Crystal  Symmetry  System  experiment  Functional  Remark  Result
(11-20) TiP surface  P63/mmc  slab thickness = 8.6 Å  -  PBEsol  -  electronic DOS in a window of about ±0.2 eV centered on the Fermi energy 0.687 states/eV per atom
(0 1 0) Ga2AlN3 surface  Imm2  slab thickness = 18.9 Å  -  PBE+D3(BJ)  -  conduction band minimum below the vacuum level 3.6 eV
rutile IrO2  -  neutral O monovacancy, 24 atoms per supercell  -  PBEsol  -  electronic DOS in a window of about ±0.4 eV centered on the Fermi energy 0.476 states/eV per atom
monoclinic InSe  -  freestanding sheet, 2 monolayers  -  r2SCAN  -  direction-averaged hole mass mh (harmonic mean) 2.595 mₑ
TaMo2CuAl7  Cm  -  -  PBEsol  -  unit-cell parameter a 9.317 Å; b-axis lattice constant 3.696 Å; lattice parameter c 9.711 Å
Ti2Pt2GeSi  R3m  -  -  PBEsol  -  direction-averaged hole mass mh (harmonic mean) 0.706 mₑ; Hill shear modulus 68.60 GPa; Hill Young's modulus EH 181.9 GPa; elastic modulus C11 278.9 GPa; elastic modulus C12 128.4 GPa
HfTiV2Si8  Cm  -  -  PBE  -  volumetric mass density 5.371 g/cm^3; mean distance to the closest neighbouring atom 2.498 Å; unit-cell parameter a 7.047 Å; b-axis lattice constant 7.237 Å; lattice parameter c 6.933 Å; conventional unit-cell parameter β 104.8 °
(0 1 0) CaMgF4 surface  Cmmm  slab thickness = 7.1 Å  -  LAK  -  conduction band minimum below the vacuum level 2.6 eV
Bi  -  (0001)-oriented slab, film thickness ~8 Å  -  PBEsol  doubtful  work function 4.2 eV
Ru  Fm-3m  neutral vacancy, 27 atoms per supercell, pure elements as reference  -  PBE  -  defect formation enthalpy ΔHf 2.5 eV
Hf4NbC5  I4/mmm  -  -  PBEsol  -  unit-cell parameter a 3.235 Å; lattice parameter c 22.82 Å
RuAl2  I4/mmm  -  -  TPSS  doubtful: it includes the strain energy of another functional's geometry  formation energy -0.7 eV atom⁻¹
SnPt3S8  P-3m1  freestanding sheet, layer number N = 1  -  PBE+D3(BJ)  -  calculated minimum direct energy gap 1.670 eV
Sn2Pb2SiGe5  C2  -  -  PBEsol  -  formation energy 0.1 eV atom⁻¹
(0 0 1) NaCl surface  -  slab thickness = 8.4 Å  bulk NaCl (Fm-3m): band gap = 9.0 eV  r2SCAN  -  calculated minimum direct energy gap 5.941 eV
(0 1 0) TlGaAlP3 surface  Imm2  slab thickness = 6.0 Å  -  PBE  -  conduction band minimum below the vacuum level 4.8 eV
AlSb  P3m1  Si-on-Al substitution, 1-in-18 replacement  -  PBEsol  -  unit-cell parameter a 4.361 Å; lattice parameter c 7.099 Å; ⟨d⟩ from the doped site to its 4 NNs 2.645 Å; per-atom volume change ΔV/V0 -0.311 %
Fe2AlO4 spinel  -  -  -  PBE+U  -  total magnetic moment per atom 1.3 μ_B/atom
VSnSe4  C2/m  freestanding sheet, layer number N = 1  -  r2SCAN  -  work function 5.7 eV
NbAs  I41md  (110) surface, 8.5 Å film  -  PBEsol  -  surface formation energy 2.2 J m⁻²
(0 1 0) Si2N2O surface  Cmc21  slab thickness = 5.5 Å  -  HSE06  -  calculated bandgap energy 4.0 eV
(1 0 0) AlPb surface  C2/m  slab thickness = 5.3 Å  -  PBEsol  -  electronic DOS in a window of about ±0.2 eV centered on the Fermi energy 0.575 states/eV per atom
vacancy-ordered double perovskite Rb2PtCl6  -  -  a = 9.88 Å (K2PtCl6 type), density = 3.94 g/cm³ (cubic, 291 K)  PBE  -  unit-cell parameter a 10.22 Å; volumetric mass density 3.604 g/cm^3; mean distance to the closest neighbouring atom 2.630 Å; mean nearest-neighbour (NN) distance of rubidium for a coordination number of 12 3.618 Å
L11 NiCu  R-3m  -  -  BLYP  doubtful: it includes the strain energy of another functional's geometry  formation energy 0.1 eV atom⁻¹
TiNbCo6  P4/mmm  -  -  r2SCAN  -  unit-cell parameter a 3.575 Å; lattice parameter c 7.133 Å
Zr5Al2C3  C2/m  -  -  PBE  -  electronic DOS in a window of about ±0.4 eV centered on the Fermi energy 0.340 states/eV per atom
NbSnS2Se2  Pmm2  -  -  PBE+rVV10L  -  electronic DOS in a window of about ±0.4 eV centered on the Fermi energy 0.331 states/eV per atom
zinc-blende GaP  F-43m  -  shear modulus = 56.5 GPa, Young's modulus = 142.9 GPa (zincblende, isotropic polycrystal average), C11 = 140.5 GPa (zinc blende, 300 K), C12 = 63 GPa (zincblende), C44 = 70.47 GPa (zincblende, single crystal, 300 K, n-type, 1-8e16 cm-3), Poisson's ratio = 0.307 (zincblende)  PBEsol  doubtful  Hill shear modulus 53.13 GPa; Hill Young's modulus EH 130.7 GPa; elastic modulus C11 130.1 GPa; elastic modulus C12 55.70 GPa; elastic modulus C44 67.46 GPa; ν_VRH 0.230
Ca2SnPBr3  P4/mmm  -  -  MACE-MPA-0 (machine-learned potential)  -  elastic modulus C44 9.32 GPa; maximum phonon frequency at Γ (simulation cell) 168.3 cm-1; ν_VRH 0.293; longitudinal sound velocity vl (polycrystalline) 3.799 km s⁻¹; speed of sound (shear waves, polycrystal) 2.055 km s⁻¹; Debye temperature (elastic) 219.2 K
NbWSe4  P-6m2  Mo-on-W substitution, 1-in-4 replacement  -  LDA  doubtful: it includes the strain energy of another functional's geometry  substitutional energy -0.5 eV
merenskyite (PdTe2)  -  (10-10) facet, slab thickness = 7.1 Å  -  PBE  -  mean distance to the closest neighbouring atom 2.677 Å; slab thickness d between the centres of the outermost atoms 5.526 Å; shortest interatomic distance d_min 2.675 Å
TiS2  P42/mnm  -  TiS2 (P-3m1): density = 3.22 g/cm³ (approximate)  PBEsol  -  volumetric mass density 3.276 g/cm^3; mean distance to the closest neighbouring atom 2.348 Å; unit-cell parameter a 5.833 Å; lattice parameter c 3.337 Å; mean nearest-neighbour (NN) distance of sulfur for a coordination number of 3 2.390 Å